DFT results

[r2SCANh] NdAl3C3 in P63/mmc: calculated density = 4.72 g/cc, decomposition energy (negative if stable) = -6 meV atom⁻¹
[r2SCAN+U] Pb2ThO4 in I4/mmm: calculated density = 9.16 g/cc, decomposition energy (negative if stable) = 11 meV atom⁻¹
[r2SCAN] Cu3Ti-type Cu3Sn: calculated density = 9.16 g/cc, decomposition energy (negative if stable) = 32 meV atom⁻¹, E_coh = 3.70 eV per atom, N(EF) = 0.26 per eV per atom [lab value: density 8.9 g/cm³ (orthorhombic Cu3Ti type)]
[r2SCAN] BiGa(BO3)2 in R-3c, #167: calculated density = 6.19 g/cc, decomposition energy (negative if stable) = 20 meV atom⁻¹, E_coh = 5.61 eV per atom
[r2SCAN+rVV10] La3Cu3As4 (lanthanum copper arsenide) in I-43d, #220: calculated density = 7.28 g/cc, decomposition energy (negative if stable) = 95 meV atom⁻¹, E_coh = 4.77 eV per atom
[r2SCAN] BaTe4 (barium telluride) in P21/c, #14: calculated density = 5.80 g/cc, decomposition energy (negative if stable) = 24 meV atom⁻¹, E_coh = 3.06 eV per atom
[r2SCAN+rVV10] ThPa3C4 (thorium protactinium carbide) in P4/mmm, #123: calculated density = 11.89 g/cc, E_coh = 7.73 eV per atom, N(EF) = 0.887 per eV per atom
[r2SCAN] SrCu2GeSe4 in Ama2, #40: calculated density = 5.24 g/cc, decomposition energy (negative if stable) = 12 meV atom⁻¹, E_coh = 3.76 eV per atom [lab value: density 5.279 g/cm³ (orthorhombic, single crystal, from X-ray cell)]
[r2SCAN+rVV10] Zr5InB8Bi in P3m1: calculated density = 7.25 g/cc, decomposition energy (negative if stable) = 54 meV atom⁻¹, E_coh = 6.60 eV per atom, N(EF) = 0.13 per eV per atom
[r2SCAN+rVV10] Tb19As7Se18 in Cm, #8: calculated density = 6.82 g/cc, decomposition energy (negative if stable) = 28 meV atom⁻¹
[r2SCAN+U] PbV2O7 (lead vanadium oxide) in P63/m, #176: calculated density = 3.96 g/cc, decomposition energy (negative if stable) = 32 meV atom⁻¹
[r2SCAN+rVV10] Cs2AgAu2 in Cmce: calculated density = 8.15 g/cc, E_coh = 2.65 eV per atom, N(EF) = 0.357 per eV per atom
[r2SCAN] ZnAs2O4 in P21/c: calculated density = 4.53 g/cc, decomposition energy (negative if stable) = -7 meV atom⁻¹, E_coh = 4.06 eV per atom [lab value: density 4.62 g/cm³ (leiteite, single crystal)]
[r2SCAN+rVV10] NaCaHO in Pm, #6: calculated density = 2.44 g/cc, decomposition energy (negative if stable) = 24 meV atom⁻¹, E_coh = 3.90 eV per atom
[r2SCAN] zircon-type ScAsO4 in I41/amd: calculated density = 4.41 g/cc, decomposition energy (negative if stable) = -117 meV atom⁻¹, E_coh = 5.51 eV per atom
[r2SCAN] Ga2ZrO5 (gallium zirconium oxide) in Cmcm, #63: calculated density = 5.32 g/cc, decomposition energy (negative if stable) = 97 meV atom⁻¹, E_coh = 5.77 eV per atom
[r2SCAN] Pd2GeSb in P21/m, #11: calculated density = 9.12 g/cc, decomposition energy (negative if stable) = 54 meV atom⁻¹, E_coh = 4.03 eV per atom, N(EF) = 0.38 per eV per atom
[r2SCAN+U] iron(III) tantalate (FeTaO4) in Pmma, #51: calculated density = 6.65 g/cc
[r2SCAN+U] Co8PoO4(SO4)7 in Cmm2, #35: calculated density = 4.25 g/cc
[r2SCAN0] PbPd7BrF15 in R3: calculated density = 6.63 g/cc, decomposition energy (negative if stable) = 57 meV atom⁻¹
[r2SCAN+rVV10] CO2 in R-3c: calculated density = 1.81 g/cc, decomposition energy (negative if stable) = 10 meV atom⁻¹, E_coh = 5.84 eV per atom [lab value: CO2 (solid, Pa-3): density 1.56 g/cm³ (solid)]
[HSE06+D3] AgMn16O48Cl15 in Pm: calculated density = 2.73 g/cc
[r2SCAN] Sr3SiO5 in P4/ncc: calculated density = 4.72 g/cc, E_coh = 5.91 eV per atom
[r2SCAN+rVV10] W3Se4 (tungsten selenide) in R-3, #148: calculated density = 9.66 g/cc, E_coh = 5.51 eV per atom, N(EF) = 0.544 per eV per atom